Formula; Symmetry; System; Method; Remark; Result
beta-Si₃N₄; -; B–C complex (BSi–CSi), spin state with total moment 1 μB for defect charge 0 and 0 μB for defect charge -1, metastable form of the defect at charge 0; r2SCAN; "the pair isn't bound at some charges; from an extrapolated curve; such values missed their lab check"; "lattice relaxation energy in charge state 0, starting from the relaxed structure of charge state -1 0.41 eV; Huang–Rhys factor S for relaxation in charge state 0 from the geometry of charge state -1 6.0"
zinc-blende BN; -; B vacancy (VB), spin state with total moment 2 μB for defect charge +1 and 3 μB for defect charge 0, metastable form of the defect at charge +1; HISS; "may be a broken-symmetry spin state; such values missed their lab check"; "lattice relaxation energy in charge state +1, starting from the relaxed structure of charge state 0 0.40 eV; Huang–Rhys factor S for relaxation in charge state +1 from the geometry of charge state 0 3.8; effective vibrational energy ħΩ of the charge +1 state along the +1/0 configuration coordinate 87 meV; lattice relaxation energy in charge state 0, starting from the relaxed structure of charge state +1 0.41 eV; Huang–Rhys factor S for relaxation in charge state 0 from the geometry of charge state +1 3.9; effective vibrational energy ħΩ of the charge 0 state along the +1/0 configuration coordinate 88 meV"
4H-SiC; P6₃mc, No. 186; Si–H complex (Si_C–Hᵢ), cubic-like C lattice site (k), N↑ − N↓ = 1 at charge 0 and 0 at charge -1 (moments in μB), local-minimum but not lowest-energy structure at charge 0; HISS; "one charge is never the lowest (negative U); such values missed their lab check"; "lattice relaxation energy in charge state 0, starting from the relaxed structure of charge state -1 0.37 eV; Huang–Rhys factor S for relaxation in charge state 0 from the geometry of charge state -1 5.6; effective vibrational energy ħΩ of the charge 0 state along the 0/-1 configuration coordinate 57 meV; lattice relaxation energy in charge state -1, starting from the relaxed structure of charge state 0 0.41 eV; Huang–Rhys factor S for relaxation in charge state -1 from the geometry of charge state 0 5.9; effective vibrational energy ħΩ of the charge -1 state along the 0/-1 configuration coordinate 63 meV"
diamond cubic Si; Fd-3m; N on Si's site next to interstitial Ni, net spin 0 μB at charge +1 and 1 μB at charge 0, in a metastable form at charge 0; r2SCAN; such values missed their lab check; "lattice relaxation energy in charge state +1, starting from the relaxed structure of charge state 0 0.20 eV; Huang–Rhys factor S for relaxation in charge state +1 from the geometry of charge state 0 10; effective vibrational energy ħΩ of the charge +1 state along the +1/0 configuration coordinate 19 meV; lattice relaxation energy in charge state 0, starting from the relaxed structure of charge state +1 0.15 eV; Huang–Rhys factor S for relaxation in charge state 0 from the geometry of charge state +1 8.7; effective vibrational energy ħΩ of the charge 0 state along the +1/0 configuration coordinate 17 meV"
wurtzite AlN; P6₃mc, No. 186; native Al interstitial (Alᵢ), spin state with total moment 1 μB for defect charge 0 and 0 μB for defect charge -1, metastable form of the defect at charge -1; HSE06; such values missed their lab check; "lattice relaxation energy in charge state 0, starting from the relaxed structure of charge state -1 0.85 eV; Huang–Rhys factor S for relaxation in charge state 0 from the geometry of charge state -1 18; effective vibrational energy ħΩ of the charge 0 state along the 0/-1 configuration coordinate 41 meV; lattice relaxation energy in charge state -1, starting from the relaxed structure of charge state 0 0.74 eV; Huang–Rhys factor S for relaxation in charge state -1 from the geometry of charge state 0 15; effective vibrational energy ħΩ of the charge -1 state along the 0/-1 configuration coordinate 41 meV"
rutile SnO₂; P4₂/mnm, No. 136; Cu replacing Sn (CuSn), net spin moment: 3 μB for charge 0, 2 μB for charge -1; HSE06; "the spin is unsure; from an extrapolated curve; such values missed their lab check"; "lattice relaxation energy in charge state 0, starting from the relaxed structure of charge state -1 0.89 eV; Huang–Rhys factor S for relaxation in charge state 0 from the geometry of charge state -1 25"
beta-Ga₂O₃; -; Hf–vacancy complex (HfGa–VO), mean bond lengths 2.00 Å to the 6 O neighbours of the Ga site and 1.87 Å to the 3 Ga neighbours of the O site, net magnetization 1 μB at charge +2 and 0 μB at charge +1, metastable configuration of charge +2; HISS; "one charge is never the lowest (negative U); the pair isn't bound at some charges; such values missed their lab check"; "lattice relaxation energy in charge state +2, starting from the relaxed structure of charge state +1 1.47 eV; Huang–Rhys factor S for relaxation in charge state +2 from the geometry of charge state +1 54; effective vibrational energy ħΩ of the charge +2 state along the +2/+1 configuration coordinate 23 meV; lattice relaxation energy in charge state +1, starting from the relaxed structure of charge state +2 1.63 eV; Huang–Rhys factor S for relaxation in charge state +1 from the geometry of charge state +2 50; effective vibrational energy ħΩ of the charge +1 state along the +2/+1 configuration coordinate 29 meV"
alpha-quartz GeO2; P3121; interstitial H, net spin 1 μB at charge 0 and 0 μB at charge -1; r2SCAN; "one charge is never the lowest (negative U); such values missed their lab check"; lattice relaxation energy in charge state 0, starting from the relaxed structure of charge state -1 2.39 eV
zincite (ZnO); -; In–H complex (In_Zn–Hᵢ), spin state with total moment 1 μB for defect charge +1 and 0 μB for defect charge 0, metastable form of the defect at charge 0; HISS; "one charge is never the lowest (negative U); the pair isn't bound at some charges; such values missed their lab check"; "lattice relaxation energy in charge state +1, starting from the relaxed structure of charge state 0 0.85 eV; Huang–Rhys factor S for relaxation in charge state +1 from the geometry of charge state 0 26; effective vibrational energy ħΩ of the charge +1 state along the +1/0 configuration coordinate 28 meV; lattice relaxation energy in charge state 0, starting from the relaxed structure of charge state +1 0.64 eV; Huang–Rhys factor S for relaxation in charge state 0 from the geometry of charge state +1 19; effective vibrational energy ħΩ of the charge 0 state along the +1/0 configuration coordinate 27 meV"
zinc-blende InP; F-43m; Tc on In's site, net spin 1 μB at charge +1 and 0 μB at charge 0; DD-r2SCAN; such values missed their lab check; "lattice relaxation energy in charge state +1, starting from the relaxed structure of charge state 0 0.10 eV; Huang–Rhys factor S for relaxation in charge state +1 from the geometry of charge state 0 4.5; effective vibrational energy ħΩ of the charge +1 state along the +1/0 configuration coordinate 18 meV; lattice relaxation energy in charge state 0, starting from the relaxed structure of charge state +1 0.10 eV; Huang–Rhys factor S for relaxation in charge state 0 from the geometry of charge state +1 4.5; effective vibrational energy ħΩ of the charge 0 state along the +1/0 configuration coordinate 18 meV"
low quartz (SiO₂); -; Ge–vacancy complex (GeSi–VO), spin state with total moment 1 μB for defect charge +1 and 0 μB for defect charge 0, metastable form of the defect at charge +1; r2SCAN; "one charge is never the lowest (negative U); from an extrapolated curve; such values missed their lab check"; "lattice relaxation energy in charge state +1, starting from the relaxed structure of charge state 0 1.33 eV; Huang–Rhys factor S for relaxation in charge state +1 from the geometry of charge state 0 47"
monoclinic HfO₂; P2₁/c, No. 14; H–O complex (Hᵢ–Oᵢ), net spin moment: 1 μB for charge 0, 0 μB for charge -1; HISS; "one charge is never the lowest (negative U); such values missed their lab check"; "lattice relaxation energy in charge state 0, starting from the relaxed structure of charge state -1 1.63 eV; Huang–Rhys factor S for relaxation in charge state 0 from the geometry of charge state -1 47; effective vibrational energy ħΩ of the charge 0 state along the 0/-1 configuration coordinate 31 meV; lattice relaxation energy in charge state -1, starting from the relaxed structure of charge state 0 1.85 eV; Huang–Rhys factor S for relaxation in charge state -1 from the geometry of charge state 0 53; effective vibrational energy ħΩ of the charge -1 state along the 0/-1 configuration coordinate 32 meV"
A-La₂O₃; -; Ge replacing La (GeLa), spin state with total moment 1 μB for defect charge 0 and 0 μB for defect charge -1, metastable form of the defect at charge -1; DD-r2SCAN; "one charge is never the lowest (negative U); such values missed their lab check"; "lattice relaxation energy in charge state 0, starting from the relaxed structure of charge state -1 1.77 eV; lattice relaxation energy in charge state -1, starting from the relaxed structure of charge state 0 1.84 eV"
rhombohedral perovskite LaAlO₃; -; Sb replacing Al (SbAl), net spin moment: 1 μB for charge +1, 0 μB for charge 0; DD-r2SCAN; "one charge is never the lowest (negative U); such values missed their lab check"; "lattice relaxation energy in charge state +1, starting from the relaxed structure of charge state 0 1.54 eV; Huang–Rhys factor S for relaxation in charge state +1 from the geometry of charge state 0 62; effective vibrational energy ħΩ of the charge +1 state along the +1/0 configuration coordinate 21 meV; lattice relaxation energy in charge state 0, starting from the relaxed structure of charge state +1 1.99 eV; Huang–Rhys factor S for relaxation in charge state 0 from the geometry of charge state +1 48; effective vibrational energy ħΩ of the charge 0 state along the +1/0 configuration coordinate 38 meV"
cubic Sc₂O₃; -; F replacing O (FO), net spin moment: 1 μB for charge 0, 0 μB for charge -1; r2SCAN; "one charge would lose its carrier to a band; from an extrapolated curve; such values missed their lab check"; "lattice relaxation energy in charge state -1, starting from the relaxed structure of charge state 0 0.61 eV; Huang–Rhys factor S for relaxation in charge state -1 from the geometry of charge state 0 12"
Ga1 In1 O4 Zn1; P2/m, No. 10; Al–vacancy complex (AlZn–VGa), no cation disorder, net spin moment per supercell 1 μB in charge state +1 and 0 μB in charge state 0; HISS; "one charge is never the lowest (negative U); such values missed their lab check"; "lattice relaxation energy in charge state +1, starting from the relaxed structure of charge state 0 1.58 eV; Huang–Rhys factor S for relaxation in charge state +1 from the geometry of charge state 0 44; effective vibrational energy ħΩ of the charge +1 state along the +1/0 configuration coordinate 33 meV; lattice relaxation energy in charge state 0, starting from the relaxed structure of charge state +1 1.67 eV; Huang–Rhys factor S for relaxation in charge state 0 from the geometry of charge state +1 45; effective vibrational energy ħΩ of the charge 0 state along the +1/0 configuration coordinate 34 meV"
diamond-cubic Ge; Fd-3m; S on Ge's site next to interstitial F, net spin 1 μB at charge 0 and 0 μB at charge -1; HISS; "one charge is never the lowest (negative U); it has rearranged away from the named sites; such values missed their lab check"; lattice relaxation energy in charge state 0, starting from the relaxed structure of charge state -1 0.51 eV
wurtzite GaN; P6₃mc, No. 186; S–Sn complex (SN–SnGa), spin state with total moment 0 μB for defect charge +2 and 1 μB for defect charge +1, metastable form of the defect at charge +2; DD-r2SCAN; "the pair isn't bound at some charges; from an extrapolated curve; such values missed their lab check"; "lattice relaxation energy in charge state +1, starting from the relaxed structure of charge state +2 0.80 eV; Huang–Rhys factor S for relaxation in charge state +1 from the geometry of charge state +2 27"
Mg1 O1; Fm-3m, No. 225; C replacing O (CO), net spin moment: 2 μB for charge 0, 1 μB for charge -1; r2SCAN; such values missed their lab check; "lattice relaxation energy in charge state 0, starting from the relaxed structure of charge state -1 1.15 eV; Huang–Rhys factor S for relaxation in charge state 0 from the geometry of charge state -1 17; effective vibrational energy ħΩ of the charge 0 state along the 0/-1 configuration coordinate 57 meV; lattice relaxation energy in charge state -1, starting from the relaxed structure of charge state 0 1.18 eV; Huang–Rhys factor S for relaxation in charge state -1 from the geometry of charge state 0 18; effective vibrational energy ħΩ of the charge -1 state along the 0/-1 configuration coordinate 59 meV"
Hf1 O4 Zr1; Pc, No. 7; S replacing O (SO), O site, CN = 2 Hf + 1 Zr, ⟨d⟩ = 2.11 Å, M = 0 μB (q = +2) and 1 μB (q = +1), metastable geometry for q = +1; r2SCAN; "one charge is never the lowest (negative U); such values missed their lab check"; "lattice relaxation energy in charge state +2, starting from the relaxed structure of charge state +1 1.92 eV; lattice relaxation energy in charge state +1, starting from the relaxed structure of charge state +2 2.76 eV"
monoclinic ZrO2; P21/c; interstitial C, net spin 0 μB at charge 0 and 1 μB at charge -1, in a metastable form at charge 0; DD-r2SCAN; "one charge is never the lowest (negative U); a lower electronic state was found; such values missed their lab check"; "lattice relaxation energy in charge state 0, starting from the relaxed structure of charge state -1 1.54 eV; Huang–Rhys factor S for relaxation in charge state 0 from the geometry of charge state -1 39; effective vibrational energy ħΩ of the charge 0 state along the 0/-1 configuration coordinate 35 meV; lattice relaxation energy in charge state -1, starting from the relaxed structure of charge state 0 1.44 eV; Huang–Rhys factor S for relaxation in charge state -1 from the geometry of charge state 0 32; effective vibrational energy ħΩ of the charge -1 state along the 0/-1 configuration coordinate 40 meV"
bixbyite In2O3; Ia-3; vacancy of In next to interstitial F, on the In site with 6 O neighbours at a mean 2.19 Å, net spin 2 μB at charge 0 and 1 μB at charge -1; r2SCAN; "the same atoms are lower as another defect; one charge is never the lowest (negative U); from an extrapolated curve; such values missed their lab check"; "lattice relaxation energy in charge state -1, starting from the relaxed structure of charge state 0 1.16 eV; Huang–Rhys factor S for relaxation in charge state -1 from the geometry of charge state 0 36"
ZB GaAs; -; Ga-on-As antisite (GaAs), net spin moment: 1 μB for charge -1, 0 μB for charge -2; HISS; such values missed their lab check; "lattice relaxation energy in charge state -1, starting from the relaxed structure of charge state -2 0.25 eV; Huang–Rhys factor S for relaxation in charge state -1 from the geometry of charge state -2 13; effective vibrational energy ħΩ of the charge -1 state along the -1/-2 configuration coordinate 18 meV; lattice relaxation energy in charge state -2, starting from the relaxed structure of charge state -1 0.31 eV; Huang–Rhys factor S for relaxation in charge state -2 from the geometry of charge state -1 14; effective vibrational energy ħΩ of the charge -2 state along the -1/-2 configuration coordinate 22 meV"
α-Al₂O₃; R-3c, No. 167; N replacing O (NO), net spin moment: 0 μB for charge +1, 1 μB for charge 0; DD-r2SCAN; "the spin is unsure; a lower electronic state was found; such values missed their lab check"; "lattice relaxation energy in charge state +1, starting from the relaxed structure of charge state 0 2.14 eV; lattice relaxation energy in charge state 0, starting from the relaxed structure of charge state +1 5.49 eV"